Crystal	Symmetry	System	Method	Remark	Result
Ga₃P₂Sb	I-4m2, #119	at 3 gigapascals	PET-MAD-S 1.6+D3(BJ) (machine-learned potential)	-	average lattice thermal conductivity at room temperature 27.33 W/mK; phonon thermal conductivity κ_ph in the plane normal to c at room temperature 31.12 W/mK; direction-averaged lattice contribution to the thermal conductivity at room temperature with every element isotopically pure 28.50 W/mK
Mg₂SeTe	R-3m, #166	at 1 gigapascals	PET-OMAD-S (machine-learned potential)	-	average lattice thermal conductivity at room temperature 3.269 W/mK; phonon thermal conductivity κ_ph in the plane normal to c at room temperature 3.122 W/mK; lattice thermal conductivity κ_L along c at room temperature 3.564 W/mK; direction-averaged lattice contribution to the thermal conductivity at room temperature with every element isotopically pure 3.324 W/mK
GeSi₅	I-4m2, #119	uniaxial strain ε = -2% along [110]	PET-OMat-S (machine-learned potential)	-	average lattice thermal conductivity at room temperature 58.28 W/mK; phonon thermal conductivity κ_ph in the plane normal to c at room temperature 64.55 W/mK; direction-averaged lattice contribution to the thermal conductivity at room temperature with every element isotopically pure 64.37 W/mK
Al₃P₂As	Imm2, #44	+1.6% (001) biaxial strain	PET-OMAD-S (machine-learned potential)	-	average lattice thermal conductivity at room temperature 37.53 W/mK; direction-averaged lattice contribution to the thermal conductivity at room temperature with every element isotopically pure 37.53 W/mK
ScCu2GaO4	P-3m1	at 4 GPa	r2SCAN	-	average lattice thermal conductivity at room temperature 19.00 W/mK; phonon thermal conductivity κ_ph in the plane normal to c at room temperature 15.46 W/mK; lattice thermal conductivity κ_L along c at room temperature 26.08 W/mK; direction-averaged lattice contribution to the thermal conductivity at room temperature with every element isotopically pure 19.34 W/mK
CdO	F-43m	-	PBEsol	-	average lattice thermal conductivity at room temperature 15.45 W/mK; direction-averaged lattice contribution to the thermal conductivity at room temperature with every element isotopically pure 16.03 W/mK
hafnium germanate	I4₁/amd, #141	-	PET-OMat-S (machine-learned potential)	-	average lattice thermal conductivity at room temperature 11.00 W/mK; phonon thermal conductivity κ_ph in the plane normal to c at room temperature 10.19 W/mK; lattice thermal conductivity κ_L along c at room temperature 12.63 W/mK; direction-averaged lattice contribution to the thermal conductivity at room temperature with every element isotopically pure 11.09 W/mK
AlB₄N₅	R3m, #160	at 10 gigapascals	PET-OMAD-S (machine-learned potential)	-	average lattice thermal conductivity at room temperature 194.1 W/mK; phonon thermal conductivity κ_ph in the plane normal to c at room temperature 257.9 W/mK; direction-averaged lattice contribution to the thermal conductivity at room temperature with every element isotopically pure 233.0 W/mK
Ga2AlP3	I-4m2	at 3 GPa	PET-OMat-S+D3(BJ) (machine-learned potential)	-	average lattice thermal conductivity at room temperature 50.13 W/mK; phonon thermal conductivity κ_ph in the plane normal to c at room temperature 54.07 W/mK; direction-averaged lattice contribution to the thermal conductivity at room temperature with every element isotopically pure 51.53 W/mK
GaIn₂N₃	P-3m1, #164	at 20 gigapascals	PET-MAD-S 1.6 (machine-learned potential)	-	average lattice thermal conductivity at room temperature 15.38 W/mK; phonon thermal conductivity κ_ph in the plane normal to c at room temperature 14.14 W/mK; lattice thermal conductivity κ_L along c at room temperature 17.84 W/mK; direction-averaged lattice contribution to the thermal conductivity at room temperature with every element isotopically pure 15.44 W/mK
Mg2ZnN2	I4/mmm	-	r2SCAN	-	average lattice thermal conductivity at room temperature 18.28 W/mK; phonon thermal conductivity κ_ph in the plane normal to c at room temperature 17.10 W/mK; lattice thermal conductivity κ_L along c at room temperature 20.64 W/mK; direction-averaged lattice contribution to the thermal conductivity at room temperature with every element isotopically pure 19.52 W/mK
AlRbSi	P6₃/mmc, #194	-	r2SCAN	doubtful: two programs disagree under PBEsol	average lattice thermal conductivity at room temperature 8.927 W/mK; phonon thermal conductivity κ_ph in the plane normal to c at room temperature 12.30 W/mK; lattice thermal conductivity κ_L along c at room temperature 2.171 W/mK; direction-averaged lattice contribution to the thermal conductivity at room temperature with every element isotopically pure 9.016 W/mK